With r²SCAN, we obtain for Mg on Zn's site next to N on O's site in InGaZnO4 (space group P2/m) (with its cations ordered, on the O site with 2 Ga + 2 Zn neighbours at a mean 2.03 Å, net spin 1 μB at charge +2 and 0 μB at charge +1, in a metastable form at charge +2) (remark: one charge is never the lowest (negative U); the pair isn't bound at some charges; from an extrapolated curve; such values missed their lab check) a lattice relaxation energy in charge state +2, starting from the relaxed structure of charge state +1 of 1.13 eV and a HR factor, q = +2, starting at the q = +1 geometry of 28.

Calculations on the Zr–Ta complex (Zr<sub>Hf</sub>–Ta<sub>Hf</sub>) in HfO<sub>2</sub> (space group Pca2<sub>1</sub>) (charge 0, spin 1/2, about C1 symmetry, nucleus: Hf with 7 O at 2.04 to 2.26 Å, 3.38 Å from the atom with the most spin) with PBEsol on HSE06 geometries (remark: the electron may be partly the host's own) yield a spin density integrated over the atom's Voronoi cell of 0.012 electrons.